AlAgMg$_{2}$S$_{4}$ [Aem2] was studied in DFT-PBEsol, where its energy per atom referenced to the I$\bar{4}$2m atomic arrangement equals 24.49 meV/atom.

NaMg2InSe4 [Ama2] was studied in r2SCANh (remark: doubtful: it includes the strain energy of another functional's geometry), where its energy per atom referenced to the I$\bar{4}$2m atomic arrangement equals 24.87 meV/atom.

Within DFT (LDA), MgAgZn2Se4 [P1] (remark: doubtful: it includes the strain energy of another functional's geometry) is found to have an energy per atom referenced to the I$\bar{4}$2m atomic arrangement of -7.949 meV/atom.

In$_{2}$CuNaSe$_{4}$ [Ama2] was studied in LDA (VWN) (remark: doubtful: it includes the strain energy of another functional's geometry), where its energy per atom referenced to the I$\bar{4}$2m atomic arrangement equals 59.87 meV/atom.

Within DFT-r2SCAN, ordered InAs$_{0.25}$Sb$_{0.75}$ [Amm2] is found to have an energy per atom referenced to the I$\bar{4}$2m atomic arrangement of 8.269 meV/atom.

SnHgCu$_{2}$Te$_{4}$ [Aem2] was studied in DFT (LDA) (remark: doubtful: it includes the strain energy of another functional's geometry), where its energy per atom referenced to the I$\bar{4}$2m atomic arrangement equals 8.725 meV/atom.

Al$_{2}$NaLiSe$_{4}$ [Amm2] was studied in LAK (remark: doubtful: it includes the strain energy of another functional's geometry), where its energy per atom referenced to the I$\bar{4}$2m atomic arrangement equals 6.320 meV/atom.

Within PBEsol+D3(BJ), HgLi$_{2}$Br$_{4}$ [Ama2] (remark: doubtful: it includes the strain energy of another functional's geometry) is found to have an energy per atom referenced to the I$\bar{4}$2m atomic arrangement of 18.37 meV/atom.

Within TM, ordered Mg$_{0.25}$Hg$_{0.75}$Se [Amm2] (remark: doubtful: it includes the strain energy of another functional's geometry) is found to have an energy per atom referenced to the I$\bar{4}$2m atomic arrangement of 0.008 meV/atom.

Within PBEsol+D3, AlAg$_{3}$S$_{4}$ [Amm2] (remark: doubtful: it includes the strain energy of another functional's geometry) is found to have an energy per atom referenced to the I$\bar{4}$2m atomic arrangement of 11.91 meV/atom.

Within PET-OMAD-S+D3(BJ) (machine-learned potential), SnIn$_{2}$ZnSb$_{4}$ [Amm2] is found to have an energy per atom referenced to the I$\bar{4}$2m atomic arrangement of 6.620 meV/atom.

ZnRb$_{2}$GeSe$_{4}$ [P4$_{2}$/mcm] was studied in PBEsol+D3(BJ) (remark: doubtful: it includes the strain energy of another functional's geometry), where its energy per atom referenced to the I$\bar{4}$2m atomic arrangement equals 99.08 meV/atom.

Sn$_{4}$SbAs$_{2}$ [P1] was studied in DFT-r2SCAN (remark: doubtful: it includes the strain energy of another functional's geometry), where its energy per atom referenced to the I$\bar{4}$2m atomic arrangement equals 13.88 meV/atom.

Cu2InGaTe4 [Amm2] was studied in MS1 (remark: doubtful: it includes the strain energy of another functional's geometry), where its energy per atom referenced to the I$\bar{4}$2m atomic arrangement equals 8.107 meV/atom.

TaRb$_{2}$FrTe$_{4}$ [P$\bar{4}$2c] (P222-ordered, unlike-pair fraction 33%) was studied in DFT-HSE06, where its energy per atom referenced to the I$\bar{4}$2m atomic arrangement equals 4.903 meV/atom.

ordered In$_{0.75}$Al$_{0.25}$Sb [Pc] was studied in r2SCAN+rVV10 (remark: doubtful: it includes the strain energy of another functional's geometry), where its energy per atom referenced to the I$\bar{4}$2m atomic arrangement equals 3.308 meV/atom.